Compound, Symmetry, Theory, Average electron effective mass [mₑ]
Ag2NaRbSe2, "P-3m1, trigonal", r²SCAN, 0.08